DFT results

Task: estimate the rev-vdW-DF2 result for EtCOOH adsorbed on Ru(0001), with a quarter layer of O in hcp hollows (2×2) (non-dissociative adsorption, θ = 0.99 nm⁻²).
Answer: shortest O(adsorbate)-Ru(surface) bond length 2.12 angstrom